Computed values

At the v2-sregTM level, Au3AsTe4 in I-42m (+0.75% biaxial strain in the (001) plane) shows a DOS within ~0.2 eV of E_F of 0.440 states/eV per atom. At the r2SCAN level, AgZrTi in I4mm shows a basal-plane ρ_e-ph at 300 K of 26.52 μΩ cm, a ρ_ph(300 K) along c of 19.62 μΩ cm, an electron-phonon coupling constant λ of 0.248 and a 300 K electron mean free path of 8.213 nm. At the r2SCAN-L level, Zn3IrBa in I4mm shows a cell volume per atom of 22.1 A^3/atom. At the PBEsol level, Cu2CaAs2 in P-3m1 shows a calculated E_g of 0.00 eV. At the rev-vdW-DF2 level, BiLi3Se4 in Cmmm shows a calculated E_g of 0.00 eV. At the MACE-MPA-0 (machine-learned potential) level, AlPd2ScSr in I-4m2 shows a cell volume per atom of 22.1 A^3/atom. At the MS0 level, MgZn3Zr4Rh4 in I4mm (-0.8% uniaxial strain along [001]) shows a DOS within ~0.4 eV of E_F of 0.631 states/eV per atom. According to TM, AlGaBAs3 in P3m1 has a cell volume per atom of 19.5 A^3/atom.